DFT results

According to PW6B95-D3(BJ)//ωB97X-D3(BJ), the gas-phase reaction HfCp2Cl2 + Si(OH)(CH3)(OSiH3)2 → Hf(OSi(CH3)(OSiH3)2)Cp2Cl + HCl (second reactant: a molecular model of a silanol beside a methyl; surface modeled: a low-k organosilicate) (remark: not checked against measurements) has a ΔH of reaction at 298 K of -4.0 kJ mol⁻¹.

According to LAK on r2SCAN geometries, β-Ga2O3:Sn (C2/m) with [Sn] = 3.2×10²¹ cm⁻³ (8.33% of the Ga sites) (dopants: neutral and periodic, site neighbors: 6 O, lattice: undoped r2SCAN, site symmetry: m, SOC: off) (remark: not checked against measurements) has a Fermi energy measured from the bottom of the conduction band in the dopant-free host with as many added electrons and a uniform neutralizing background of 1.889 eV.

According to HSE06 + transition-state theory with a kT/h prefactor, a Si dangling bond (backed by two Si and one Ge, a centre of the Pb family) near the interface of SiO2 on Si0.75Ge0.25(001) coherently strained to Si (0.9 Å into the Si0.75Ge0.25 from interface 1, total charge -1, reaction: Si-H + H in a bond of the channel → bare Si + H2) (remark: one path at one site in one model; the bonds that change differ from those named; the products have a lower arrangement; this method missed its lab check) has a log10(k_rev/s⁻¹) with zero-point energy correction at 125 °C of 4.0 and a log10(k_rev/s⁻¹) with zero-point energy correction at 400 °C of 7.9.

At the r²SCAN level, an O atom (bonded to 1 In, 1 Ga and 2 Zn; 3.36 Å from the defect) at interstitial H (charge +1; as a hydroxyl; nearest metals Ga at 2.3 Å, Ga at 2.3 Å, Zn at 2.4 Å, Zn at 2.5 Å and In at 2.6 Å) in In-Ga-Zn oxide (amorphous, 2:2:1 metal atomic ratio) (remark: such values missed their lab check; a learned potential made the glass; includes a lasting rearrangement of the glass) shows a ¹⁷O quadrupolar coupling constant C_Q of -3.56 MHz and an electric field gradient asymmetry parameter of 0.07.

At the rev-vdW-DF2 level, the reaction Ru(dmbd)* → Ru(CH3C(CH2)C(CH2)CH2)* + H* on Ru/Si-terminated CsCl-type RuSi(110) (dmbd: 2,3-dimethylbutadiene) (remark: this method puts whole depositions too far uphill) shows a reaction energy at infinite separation of the adsorbed species of 0.38 eV.

According to PBE0-D3(BJ)//ωB97X-D3(BJ), the gas-phase dissociation PEt3 → PEt2 + C2H5 (remark: not checked against measurements) has a BDE at 0 K of 2.88 eV.

At the harmonic transition-state theory on RPBE//rev-vdW-DF2 level, the reaction cyclo[C(CH(CH3)2)CHCH2C(CH3)CHCH]* → cymene* + H* on Ru(10-15) (cymene: p-cymene) shows a log10 of the rate constant of the forward reaction in s⁻¹ at 200 °C of 9.2, a log10 of the rate constant of the forward reaction in s⁻¹ at 300 °C of 9.9, a log10 of the rate constant of the forward reaction in s⁻¹ at 400 °C of 10.4 and a log₁₀(k_−1/s⁻¹), reverse step, per site with θ = 1 for each reacting adsorbate, T = 300 °C of 5.6.

At the PBEsol (partly with r2SCAN force constants) + T-matrix and Boltzmann transport level, Zn on the B site in zincblende boron monoarsenide (defect charge -1, carrier-phonon scattering not included) (remark: the same calculation in r2SCAN missed its lab check on dopants that give free carriers) shows a concentration of defects at which the phonon thermal conductivity at 300 K falls by 10% of 6.2e+17 per cm³ and a concentration of defects at which the phonon thermal conductivity at 300 K falls by 50% of 6.9e+18 per cm³.

At the HSE06 level, platinum on the silicon site (Pt_Si) in 4H-SiC (ground-state structure at each charge state q) (remark: not checked against measurements) shows a ΔV_rel (q = -1, EF = EV) of 7.7 Å3, a V_rel (q = -1, EF = CBM) of 7.3 Å3, a dE_f/dε_∥ ((001) biaxial strain, tension positive, charge state -1, EF = E_VBM) of -160 meV/% and a formation energy strain slope, uniaxial tension ∥ [100], q = -1, EF − E_VBM = 0 of -63 meV/%.

At the rev-vdW-DF2 level, Mn5Si3-type Ti5Si3 (remark: not checked against measurements) shows a free energy of formation at 200 °C from harmonic phonons of -0.745 eV/atom, a free energy of formation at 300 °C from harmonic phonons of -0.741 eV/atom and a free energy of formation at 400 °C from harmonic phonons of -0.737 eV/atom.

According to r2SCAN+rVV10, H2O2 adsorbed on amorphous InGaZnO4 with 6.9 OH per nm² (coverage 0.86 per nm², intact) (remark: one small patch, and a learned potential made the glass; the surface is metastable, as it has a lower form) has a net Bader charge of the adsorbate of -0.08 e and a change in vacuum level on adsorption of -0.06 eV.

At the a collision-limit estimate on ωB97M-V//PBE0-D3(BJ) level, the gas-phase reaction Sb(NHMe)3 → Sb(NHMe)2 + NHMe (remark: not checked against measurements) shows an upper bound on log10(k∞/s⁻¹) at 200 °C of -8.8, an upper bound on log10(k∞/s⁻¹) at 300 °C of -3.9 and an upper bound on log10(k∞/s⁻¹) at 400 °C of -0.5.

According to ωB97M-V//r2SCAN+rVV10 with a CCSD(T) cluster correction, the etch step (*Si)SiH(OH)2 + HF(g) + H2O(g) → *SiH + H2O(g) + SiHF(OH)2(g) (HF breaking the last Si-Si back bond, with H2O as the proton's relay) on Si(111) with one H on each top Si atom (cell area 1.15 nm²) (remark: r2SCAN+rVV10 missed its lab check on barriers; a lower path may exist) has an activation energy from the adsorbed state of 1.99 eV, an ETS − E_separated reactants of 1.05 eV and a reverse barrier from the adsorbed products of 2.95 eV.

According to RPBE, Ir-site Co at the [1-10] symmetric tilt Σ3 (112) grain boundary in CsCl-type IrAl (0.88 nm² per solute atom) (remark: not checked against measurements) has an energy change on moving the solute from a substitutional site in bulk IrAl to the most stable segregation site of -0.01 eV.

At the LAK on r2SCAN geometries level, an O atom (bonded to 2 In and 2 Zn; 2.97 Å from the defect) at interstitial H (charge -1; as H on metal; nearest metals In at 1.9 Å, In at 1.9 Å, In at 2.8 Å, Zn at 3.0 Å and Zn at 3.2 Å) in In-Ga-Zn oxide (amorphous, 5:1:6 metal atomic ratio) (remark: such values missed their lab check; a learned potential made the glass; usually not the lowest form at this charge) shows a ¹⁷O quadrupolar coupling constant C_Q of 3.71 MHz.

According to RPBE on r2SCAN geometries, tantalum on the aluminum site (Ta_Al) in tetragonal CuAl2 (I4/mcm, tetragonal) (remark: not checked against measurements) has a solution energy of Ta relative to bulk Ta and bulk Al of 0.52 eV.

According to r2SCAN on HSE06 geometries, the nitrogen vacancy (V_N) in sinoite (Si2N2O) (charge 0, spin 1/2, about C1 symmetry, nucleus: N with 3 Si at 1.71 to 1.72 Å, 4.67 Å from the atom with the most spin) (remark: a lower, rearranged state exists; the state is in doubt) has a ¹⁴N quadrupole coupling constant e²qQ/h of -1.71 MHz and a N↑ − N↓ in the atom's Voronoi cell of 0.053 electrons.

At the HSE06 level, interstitial Na in α-GeTe (R3m) (remark: a lower state may be missing; the carriers may be the host's own; a further charge may be stable; this method missed its lab check) shows an only stable charge state q of 1 e.

At the transition-state theory on r2SCAN+rVV10 level, HfCl4 adsorbed on a full inhibitor layer of aniline (bound by aniline → C6H6N* + H*; 1.4 per nm²) on dried amorphous SiO2, with strained, exposed Si and 1.4 free OH per nm² (1.45 nm² cell) (remark: not checked against measurements; one patch of a glass that a learned potential made; the slab has a lower form; with estimated vibrations) shows an Arrhenius activation energy Ea,des for desorption of the intact molecule, T = 250 °C of 1.20 eV, a log10 of the frequency factor for molecular desorption in s⁻¹ at 250 °C of 18.0, a log10 of the molecular desorption rate constant in s⁻¹ at 150 °C of 3.8, a log10 of the molecular desorption rate constant in s⁻¹ at 250 °C of 6.5 and a log10 of the molecular desorption rate constant in s⁻¹ at 350 °C of 8.3.

According to r2SCAN+rVV10 on rescaled r2SCAN geometries, interstitial nitrogen (N_i) in orthorhombic NiSi (Pnma, orthorhombic) (1 bar N2 atmosphere, in the absence of compound formation) (remark: not checked against measurements) has a log₁₀ ceq (dissolved N atoms per host atom, T = 100 °C) of -28.9, a log₁₀ ceq (dissolved N atoms per host atom, T = 400 °C) of -18.2 and a log₁₀ ceq (dissolved N atoms per host atom, T = 800 °C) of -13.2.

At the HSE06 level, substitutional F at the O site in a-InGaZnO with In:Ga:Zn = 1:3:2 (EF at the CBM, chemical potentials referenced to ½F2 and ½O2) (remark: a learned potential made the glass; not checked against measurements; some of its traps are shallow in r2SCAN, and may ionise in a larger cell) shows a σ(E_f) over sites, q = -1 of 0.47 eV.

According to scalar-relativistic Hartree-Fock, the Xe–Xe pair (neutral atoms, isolated) (pair energy minus the sum of the isolated-atom energies, lowest state found) (remark: the same calculation in r2SCAN missed its lab check on noble gases' repulsion below 80 eV) has an interatomic potential at 2.4 Å of 6.914 eV, an interatomic potential at 2.6 Å of 4.071 eV, an interatomic potential at 2.8 Å of 2.373 eV, an interatomic potential at 3 Å of 1.369 eV, an interatomic potential at 3.25 Å of 0.679 eV and an interatomic potential at 3.5 Å of 0.331 eV.

According to r²SCAN, interstitial H in a stack of monoclinic HfO2(010) between W(110) electrodes with 5.6 more O per nm² (10.4 Å from the electrode's outer plane at interface 1, in the monoclinic HfO2, 9.4×10¹³ per cm²) (remark: one site in one model; another charge is nearly as low) has a q at EF of the electrode of -1 e, a number of electrons donated to the metal gate by the defect, Bader partitioning of -0.39, a hydrogen Bader charge of -0.52 e and a shortest bond distance from the H atom, to a neighboring Hf of 1.97 angstrom.

At the HSE06 level, L12 TiPt3 (Pm-3m) (r2SCAN structure) shows a ⟨vF⟩ of 6.48 ×10⁵ m/s.